Computed values

HSE06 predicts that a Si dangling bond (backed by three C) with N in place of the Si near the interface of SiO2 on the polar faces of 4H-SiC (model 3) (at a depth of 0.7 Å in 4H-SiC, measured from interface 1 between its Si face (0001) and SiO2) (remark: one site in one model; shallow levels aren't counted) has a stable charge state at the VBM of 4H-SiC of 1 e and a thermodynamically stable charge state with the Fermi level at the 4H-SiC CBM of 0.00 e.